Simulation summary

Within rev-vdW-DF2 on r2SCAN+rVV10 geometries, one Pt atom on free-standing monolayer InSe with one Se vacancy in the upper face (remark: not checked against measurements; a trap on the path costs more to leave; from below, a trap on the path costs more to leave) is found to have a ΔE‡ for downward passage through the sheet, relative to the landing site on the upper face of 1.94 eV and a through-layer migration barrier for an atom landing on the lower face, relative to its landing site of 0.48 eV. the gas-phase dissociation Cu(NHMe)⁻ → Cu + NHMe⁻ was studied in ωB97M-V//ωB97X-D3(BJ) (remark: not checked against measurements), where its dissociation energy D_0 equals 2.43 eV. Within rev-vdW-DF2, SiF3N(CH3)2_ad → SiF2N(CH3)2_ad + F_ad on RhSi(011) (MnP-type, Si-terminated, axes b < a < c) (remark: not checked against measurements) is found to have a reaction energy relative to isolated adsorbed species, without coadsorbate interactions of -1.36 eV. Within B2GP-PLYP-D3(BJ)//ωB97X-D3(BJ), the gas-phase ion-pair formation e⁻ + Co(acac)3 → Co(acac)2⁺ + acac⁻ + e⁻ (acac: acetylacetonato) (remark: not checked against measurements) is found to have an Eth (thermochemical, 0 K) of 6.65 eV. Within DFT-r2SCAN, O trapped at a vacancy of W in tungsten carbide (WC) (P-6m2) (remark: not checked against measurements) is found to have a log10 of the vacancy-to-host-atom ratio at which half of the oxygen is trapped at 100 °C of -59.9, a log10 of the vacancy-to-host-atom ratio at which half of the oxygen is trapped at 400 °C of -33.9 and a log10 of the vacancy-to-host-atom ratio at which half of the oxygen is trapped at 800 °C of -21.8. a parallel bilayer of GaSe-type AlTe on InSe in AbbA BccB stacking (sites labeled bottom to top, uppercase for anions and lowercase for cations, strained to the same lattice parameter) was studied in r2SCAN+rVV10 (remark: not checked against measurements), where its calculated bandgap equals 1.33 eV. thermal ALD of Rh on Rh(111) using RhH(PF3)4 and H2O (doses: 10 Pa for 2 s then 100 Pa for 10 s, with 5 s purges) was studied in a mean-field microkinetic model on r2SCAN+rVV10//rev-vdW-DF2 (worse than guessing on published processes) (remark: this model missed its lab check; the slab's lower magnetic state isn't used; unlimited, CVD-like growth from an endless supply of gas, with solid Rh2P favoured), where its net Rh GPC at 100 °C equals 3.7 atoms/nm². Within DFT-HSE06, Mg on Si's site in 4H-SiC (P63mc) (on the quasi-cubic site of Si, net spin 2 μB at charge 0 and 1 μB at charge -1) (remark: the carrier changes its orbital on the way; from an extrapolated curve; such barriers missed their lab check, and real ones can be far lower) is found to have a classical barrier for hole capture at charge state -1 (configuration-coordinate diagram) of 0.19 eV. The reaction Hf-O + HCl → Hf-Cl + H-O of one molecule with one Hf-O bond in a-HfO2 (attack at Hf 7-fold coordinated by O, leaving O 2-fold coordinated by Hf with a 113° bond angle, one 1.92 Å bond chosen for low TS and product energies) was studied in r2SCAN+rVV10 (remark: this method missed its lab check on reaction energies; a learned potential made the glass; other bonds change too; the search is unsure in glasses with a metal; the molecule falls apart with no barrier; the attacked bond doesn't fully break), where its ΔGr (T = 25 °C, pi = 1 bar for every gas) equals -0.07 eV, its ΔGr (T = 400 °C, pi = 1 bar for every gas) equals 0.52 eV and its ΔGr (T = 900 °C, pi = 1 bar for every gas) equals 1.29 eV. GaEt3 adsorbed on bare InP(110) (coverage 0.68 per nm², intact) was studied in rev-vdW-DF2//r2SCAN+rVV10 (remark: the same calculation in r2SCAN+rVV10 missed its lab check), where its adsorption energy E_ads (negative = exothermic) equals -1.27 eV. A Zn-for-Al substitution (Zn_Al) in sapphire (Al2O3) (charge 0, spin 1/2, about C1 symmetry, nucleus: O with 4 Al at 1.86 to 1.99 Å, 2.65 Å from the atom with the most spin) was studied in DFT-HSE06, where its ¹⁷O isotropic hyperfine coupling constant equals -5.03 MHz, its electron–nuclear dipolar coupling constant T for ¹⁷O (A∥ = A_iso + 2T) equals -7.25 MHz, its ¹⁷O NQCC equals 1.72 MHz, its EFG asymmetry parameter η equals 0.71, its N↑ − N↓ in the atom's Voronoi cell equals 0.041 electrons and its s contribution to the site's PAW-sphere spin magnetisation equals 0.001 electrons. An ordered monolayer of the silanetriol C11H26O4Si (O-H* + R-Si(OH)3 → O-Si(OH)2R* + H2O, R = 11-hydroxyundecyl) on low-cristobalite SiO2(101) with single (non-geminal) silanols at an areal density of 4.9 nm⁻² (2.45 molecules/nm², 1 per cell) was studied in optB88-vdW on rev-vdW-DF2 geometries (remark: this kind of calculation missed its lab check; such changes were mostly too negative; the silanes aren't cross-linked), where its work function change upon coating (vacuum level shift, no band bending) equals -0.63 eV. Within PBE0-D3(BJ)//ωB97X-D3(BJ), the reactant complex of the gas-phase reaction HCl + SiH(NH2)3 → H2 + SiCl(NH2)3 (singlet; second reactant: a molecular model of a hydride on nitride; surface modeled: silicon nitride) (remark: not checked against measurements) is found to have a H(298 K) − ΣH(free reactants, 298 K) of -39.4 kJ/mol. Within rev-vdW-DF2, the H adatom on Cu(111) (H at its most stable site, 2.0 atoms/nm²) (remark: this method missed its lab check on pure metals) is found to have a reaction energy for 1/2 H2(g) → H(ads) (negative means exothermic) of -0.20 eV. An O atom (neighbours In at 2.09 Å (which has 5 O), In at 2.17 Å (5 O), In at 2.19 Å (5 O); 2.44 Å from the defect) at an O vacancy (charge +2; the missing O was bonded to 4 In; nearest metals In at 2.3 Å, In at 2.4 Å, In at 2.5 Å, In at 2.6 Å and In at 3.6 Å) in amorphous InGaZnO_x (In/Ga/Zn molar ratio 3/1/1) (broadening of 1 eV, energy axis shifted so the ZnO peak matches experiment) was studied in LAK with a full core hole on r2SCAN geometries (remark: such values missed their lab check; a learned potential made the glass), where its photon energy at which the O K-edge absorption cross section first reaches 0.25 Mb equals 530.95 eV, its E_centroid (O K-edge XAS, 528–548 eV) equals 537.72 eV, its O K-edge XAS peak position (1st of 3 peaks) equals 532.2 eV, its O K-edge absorption peak energy (2nd of 3 peaks) equals 536.3 eV and its energy position of peak 3 of 3 in the O K-edge absorption spectrum equals 545.2 eV. Within PBE0-D3(BJ)//ωB97X-D3(BJ), the gas-phase dissociation GeH2(PMe3) → GeH(PMe3) + H (remark: not checked against measurements) is found to have a BDE(0 K) of 2.84 eV. Within CCSD(T)//PBE0-D3(BJ), the gas-phase reaction GeMe3(Me-amd) → GeMe2(Me-amd) + Me (Me-amd: N,N'-dimethylacetamidinato) is found to have a bond-breaking enthalpy at 298 K of 337.3 kJ/mol. Within PBEsol ΔSCF on r2SCAN+rVV10 geometries, an O atom (in ClMoO2; bonded to Mo, and to Al of the surface) of reacted MoO2Cl2 (split into ClMoO2 (on Al and N) and Cl (on Al)) on clean AlN(10-10) slab (adsorbed at an areal density of 1.08/nm²) (remark: its lab check passed, but had no case like this; other products may be lower) is found to have an O 1s core-level binding energy (CLBE, from the surface's pre-adsorption vacuum level, aligned to one measured peak) of 535.34 eV. zinc-blende AlP was studied in rev-vdW-DF2 (remark: not checked against measurements; has imaginary modes), where its formation enthalpy at 298 K including harmonic vibrational contributions, with solid Al and black phosphorus as reference states equals -0.673 eV per atom. L12 LaPd3 (Pm-3m) (r2SCAN structure) was studied in DFT-HSE06, where its ballistic-limit conductance per cross-sectional area, current crossing the (001) plane equals 0.353 ×10¹⁵ S/m², its ballistic-limit conductance per cross-sectional area, current crossing the (110) plane equals 0.394 ×10¹⁵ S/m² and its ballistic-limit conductance per cross-sectional area, current crossing the (111) plane equals 0.420 ×10¹⁵ S/m². Within r2SCAN+rVV10//rev-vdW-DF2, the reaction IrH(PF3)4(g) + 23/2 H2O(g) → Ir(s) + 23/4 O2(g) + 4 PH3(g) + 12 HF(g) (remark: this method missed its lab check, putting depositions too far uphill) is found to have a reaction energy from total electronic energies of 37.19 eV, a Gibbs free energy change at 200 °C for gaseous reactants and products each at 1 bar of 29.30 eV, a Gibbs free energy change at 300 °C for gaseous reactants and products each at 1 bar of 27.96 eV and a Gibbs free energy change at 400 °C for gaseous reactants and products each at 1 bar of 26.61 eV. substitutional Ag on one Al site 2.3 Å below the Al-terminated θ-CuAl2(001) surface was studied in rev-vdW-DF2, where its height h of Ag above the top atoms of the bare surface equals -2.42 Å, its Ag offset from the lattice site equals 0.21 Å, its Ag–Al nearest-neighbour distance equals 2.63 Å, its Ag–Cu nearest-neighbour distance equals 2.64 Å, its q_Bader(Ag) equals -0.78 e and its maximum displacement of the host atoms equals 0.22 Å. O vacancy with 2 added H atoms near the amorphous HfO2/amorphous InGa3Zn2O8 interface (z = 1.0 Å into amorphous HfO2, with z = 0 at interface 1) was studied in DFT-r2SCAN (remark: one site in one model; includes a wider rearrangement of the stack; a lower structure may be missing; the passivant doesn't stay bonded at the defect; not checked against measurements), where its binding energy, positive = bound, referenced to 2 separate H interstitial atoms 3.8 Å into the amorphous HfO2, at EF = EV(a-InGa3Zn2O8) equals -1.05 eV, its BE (positive if bound) vs. 2 separate interstitial H 3.8 Å into a-HfO2, EF at the a-InGa3Zn2O8 gap centre equals -1.05 eV and its dissociation energy into 2 separate interstitial H atoms 3.8 Å into amorphous HfO2 (positive if bound), Fermi level at the conduction band minimum of amorphous InGa3Zn2O8 equals -1.05 eV. A Si atom (bonded to 2 O at 1.57 to 1.65 Å and 2 C at 1.87 Å; 0.8 Å into the 3C-SiC from the interface) in a stack of SiO2 on 3C-SiC(001) was studied in r2SCAN ΔSCF on HSE06 geometries (remark: atoms' shifts narrowly missed their lab check; one small model of the interface; the frozen core made Si's shifts 12% too large in test molecules), where its core-level Si 2p binding-energy shift (relative to the mean line inside the 3C-SiC) equals 0.97 eV. a two-atom system of uncharged As and Cd in free space (state: lowest found, energy reference: free atoms) was studied in scalar-relativistic ωB97M-V (remark: not checked against measurements), where its interaction energy ΔE_int at 0.3 Å equals 9673.1 eV, its interaction energy ΔE_int at 0.35 Å equals 6496.8 eV, its interaction energy ΔE_int at 0.4 Å equals 4583.7 eV, its interaction energy ΔE_int at 0.45 Å equals 3261.9 eV, its interaction energy ΔE_int at 0.5 Å equals 2321.9 eV and its interaction energy ΔE_int at 0.6 Å equals 1270.3 eV. Within HSE06 on r2SCAN geometries, InGaZnO4:La (R3m, 25% substitution on the Zn site, [La] = 3.1×10²¹ cm⁻³) (Ga and Zn ordered into separate layers, periodic impurities in the neutral charge state, lattice vectors from r2SCAN before doping, SOC off) (remark: not checked against measurements) is found to have an EF − EC of 1.992 eV. Within ωB97M-V//PBE0-D3(BJ), the gas-phase reaction Ba(OMe)2 → Ba(OMe) + OMe (remark: not checked against measurements) is found to have a bond-breaking enthalpy at 298 K of 386.5 kJ/mol, a ΔG (298 K, 1 bar) of 353 kJ/mol, a ΔG (500 K, 1 bar) of 328 kJ/mol and a ΔG (700 K, 1 bar) of 302 kJ/mol. polar orthorhombic (Pca21) Hf0.5Zr0.5O2 with N on 1.56% of the anion sites and F on 1.56% of the anion sites (mechanically free, single Hf16Zr16O62NF SQS, monodomain, long axis as 1, polarization as 3, sign of P taken from the fluorite reference) was studied in DFT-HSE06 (remark: not checked against measurements), where its stiffness matrix element C11 equals 370 GPa, its stiffness matrix element C22 equals 412 GPa, its stiffness matrix element C33 equals 409 GPa, its stiffness matrix element C23 equals 133 GPa, its stiffness matrix element C13 equals 105 GPa and its stiffness matrix element C12 equals 141 GPa. the gas-phase dissociative ionization e⁻ + MoOCl(OMe) → MoO(OMe) + Cl⁺ + 2 e⁻ was studied in B2GP-PLYP-D3(BJ)//ωB97X-D3(BJ) (remark: not checked against measurements), where its Eth (thermochemical, 0 K) equals 17.24 eV. ethylenediamine-promoted aqueous Si-Si hydrolysis in SiH2(SiH3)-SiH3 (Si cluster model) (with 3 extra explicit water molecules and 1 M etchant, via an associative route) was studied in r2SCAN-D4/SMD//B3LYP-D4 (remark: this method missed its lab check; the change with temperature is unreliable), where its log10(k_Eyring/s⁻¹) per bond at 80 °C with 1 mol/L etchant equals 0.4. Within HSE06 on r2SCAN+rVV10 geometries, (Zn, Si)-codoped w-AlN with Zn on 8.33% and Si on 8.33% of cation sites (film orientation (0001), biaxial strain +1%, one Al40Zn4Si4N48 SQS, switching path: uniform, via layered hexagonal) is found to have a calculated bandgap (at the transition state) of 4.46 eV. C_O in the Mo(110)/a-SiO2/Mo(110) stack with 1.8 excess O per nm² (1.4 Å from the terminating plane of the electrode at interface 1, local bonding 2 Mo + 1 Si, density per area 8.9×10¹³ cm⁻²) was studied in DFT-r2SCAN (remark: one site in one model; includes a wider rearrangement of the stack; not checked against measurements), where its E_form at the electrode EF vs. graphite and molecular O2 equals 3.70 eV.